Calculated properties

Formula; System; Method; Remark; Result
otherwise hydrogen-covered silicon (001)-(2×1) surface with SB steps in the rebonded configuration; reaction SiH2Cl2(g) → SiH2Cl* + Cl* (dissociative adsorption) at the two atoms of the upper terrace's last dimer (bare Si and bare Si), cell cross-section 4.73 nm² parallel to the surface; transition-state theory on HSE06-D3(BJ)//r²SCAN+rVV10; r2SCAN+rVV10 missed its lab check on barriers; "log₁₀ of the first-order rate constant for reaction from the adsorbed state, in s⁻¹, at 800 °C 11.3; log₁₀ of the first-order rate constant for reaction from the adsorbed state, in s⁻¹, at 1000 °C 11.4"
Si0.5Ge0.5(100)-(2×1) slab whose dimer atoms each carry one H; reaction Si-H* + AlMe2(OiPr) → Si-AlMe(OiPr)* + CH4 (ligand exchange on a hydrogen-ended surface), cell cross-section 1.22 nm² parallel to the surface; transition-state theory on r²SCAN+rVV10; "not checked against measurements; one random arrangement of the alloy"; "log₁₀ of the first-order rate constant for reaction from the adsorbed state, in s⁻¹, at 100 °C -2.1; log₁₀ of the first-order rate constant for reaction from the adsorbed state, in s⁻¹, at 200 °C 1.0; log₁₀ of the first-order rate constant for reaction from the adsorbed state, in s⁻¹, at 300 °C 3.0; log₁₀ of the first-order rate constant for reaction from the adsorbed state, in s⁻¹, at 400 °C 4.4"
α-cristobalite SiO2(101) with 4.9 single silanols per nm²; etch step (*O)3SiF + HF(g) + H2O(g) → (*O)2SiF2 + *OH + H2O(g) (HF breaking the Si-O back bond, with H2O as the proton's relay), 1.63 nm² cell; transition-state theory on r²SCAN+rVV10; "this method missed its lab check on barriers; a lower path may exist; the products lie above the transition state"; "log10 of the first-order rate constant in s⁻¹ for reaction of the adsorbed reactant at 25 °C -8.9; log10 of the first-order rate constant in s⁻¹ for reaction of the adsorbed reactant at 250 °C -0.3; log10 of the first-order rate constant in s⁻¹ for reaction of the adsorbed reactant at 600 °C 4.2"